At the r2SCAN level, Sc3Ag4Ga2 (C2/m) shows a Sc 3d PDOS at EF (states/eV/Sc atom) of 1.04, an Ag 4d PDOS at EF (states/eV/Ag atom) of 0.077, a Ga 4s PDOS at EF (states/eV/Ga atom) of 0.024 and a Ga 4p PDOS at EF (states/eV/Ga atom) of 0.50.
According to r2SCAN, HfZr2NiAu2Al3 (Amm2) has a Hf 5d PDOS at EF (states/eV/Hf atom) of 0.55, a Zr 4d PDOS at EF (states/eV/Zr atom) of 0.62, a Ni 3d PDOS at EF (states/eV/Ni atom) of 0.17, an Au 5d PDOS at EF (states/eV/Au atom) of 0.087 and an Al 3p PDOS at EF (states/eV/Al atom) of 0.22.
At the r2SCAN level, Ba7Sn3N2 (Cmmm) shows a Ba 5d PDOS at EF (states/eV/Ba atom) of 0.058, a Sn 5s PDOS at EF (states/eV/Sn atom) of 0.019, a Sn 5p PDOS at EF (states/eV/Sn atom) of 0.21 and a N 2p PDOS at EF (states/eV/N atom) of 0.053.
According to r2SCAN, EuMnRhGe2 (I-4m2) has a Eu 5d PDOS at EF (states/eV/Eu atom) of 0.41, a Eu 4f PDOS at EF (states/eV/Eu atom) of 1.55, a Mn 3d PDOS at EF (states/eV/Mn atom) of 0.48, a Rh 4d PDOS at EF (states/eV/Rh atom) of 0.51, a Ge 4s PDOS at EF (states/eV/Ge atom) of 0.024 and a Ge 4p PDOS at EF (states/eV/Ge atom) of 0.29.
According to r2SCAN+rVV10, V2CSe2 (P-3m1) has a V 3d PDOS at EF (states/eV/V atom) of 0.39, a C 2p PDOS at EF (states/eV/C atom) of 0.040 and a Se 4p PDOS at EF (states/eV/Se atom) of 0.10.
At the r2SCAN level, Y3NiGa2 (Pnma) shows an Y 4d PDOS at EF (states/eV/Y atom) of 0.83, a Ni 3d PDOS at EF (states/eV/Ni atom) of 0.53, a Ga 4s PDOS at EF (states/eV/Ga atom) of 0.013 and a Ga 4p PDOS at EF (states/eV/Ga atom) of 0.69.
At the r2SCAN level, CaHfCu2 (P4/mmm) shows a Ca 3d PDOS at EF (states/eV/Ca atom) of 0.60, a Hf 5d PDOS at EF (states/eV/Hf atom) of 0.97 and a Cu 3d PDOS at EF (states/eV/Cu atom) of 0.11.
According to r2SCAN, BaAgZn2 (Pmmn) has a Ba 5d PDOS at EF (states/eV/Ba atom) of 0.98, an Ag 4d PDOS at EF (states/eV/Ag atom) of 0.041 and a Zn 3d PDOS at EF (states/eV/Zn atom) of 0.007.
At the r2SCAN level, NiSnTe (Pmn2_1) shows a Ni 3d PDOS at EF (states/eV/Ni atom) of 0.44, a Sn 5s PDOS at EF (states/eV/Sn atom) of 0.084, a Sn 5p PDOS at EF (states/eV/Sn atom) of 0.18, a Te 5s PDOS at EF (states/eV/Te atom) of 0.031 and a Te 5p PDOS at EF (states/eV/Te atom) of 0.34.
At the r2SCAN+rVV10 level, Y5RhTe4 (I4/mmm) shows an Y 4d PDOS at EF (states/eV/Y atom) of 0.71, a Rh 4d PDOS at EF (states/eV/Rh atom) of 0.25, a Te 5s PDOS at EF (states/eV/Te atom) of 0.005 and a Te 5p PDOS at EF (states/eV/Te atom) of 0.075.
According to r2SCAN, Ba6Ag5In (Immm) has a Ba 5d PDOS at EF (states/eV/Ba atom) of 1.04, an Ag 4d PDOS at EF (states/eV/Ag atom) of 0.036, an In 5s PDOS at EF (states/eV/In atom) of 0.030 and an In 5p PDOS at EF (states/eV/In atom) of 1.06.
At the r2SCAN level, CuInTiSe2S (Cmcm) shows a Cu 3d PDOS at EF (states/eV/Cu atom) of 0.012, an In 5s PDOS at EF (states/eV/In atom) of 0.020, an In 5p PDOS at EF (states/eV/In atom) of 0.005, a Ti 3d PDOS at EF (states/eV/Ti atom) of 0.21, a Se 4p PDOS at EF (states/eV/Se atom) of 0.024 and a S 3p PDOS at EF (states/eV/S atom) of 0.016.